Calculated properties

## Pd₃Se₄ [I4₁/amd, tetragonal], substitutional Cl impurity at the Se site (Cl_Se), 1-in-16 replacement
HSE06 results
density of states within about 0.4 eV of the Fermi level: 0.351 states/eV per atom